Computed values

When PtCa2O4(100) surface in Pbam, no. 55 (14.3 Å thick film) is calculated with SCAN+rVV10, the ionization potential is 4.43 eV.